Computed values

## amorphous SiO2 with 4.1 OH per nm², surface O atom (bonded to Si, and to Si of the adsorbate; 0.5 Å below the adsorbate-free surface's top heavy atom; one of 3 alike) beside the adsorbed product of the step O-H* + (O)2Si(OEt)2* → (O)3Si(OEt)* + EtOH (earlier: Si(OEt)4 binds at O-H and loses OEt as EtOH, then the grafted group loses OEt as EtOH to another O-H), coverage 0.69 per nm²
HSE06 ΔSCF on r²SCAN+rVV10 geometries results
remark: its lab check passed, but had no case like this; one small patch, and a learned potential made the glass; the surface is metastable, as it has a lower form; the product may have lower forms
O 1s BE (vs. E_vac of the adsorbate-free surface, one-point calibration to experiment): 538.18 eV
O 1s binding energy shift relative to the substrate peak: 0.01 eV